Crystal & Symmetry & Case & Functional & E(+1/0) - E_VBM [eV] & E_CBM - E(+1/0) [eV] & E(0/−2) - E_VBM [eV] & E_CBM - E(0/−2) [eV] \\
\hline
orthorhombic AuRbSe & Cmcm, #63 & missing Se atom (VSe) & DD-RSH-CAM & 0.40 & 3.08 & 3.23 & 0.26 \\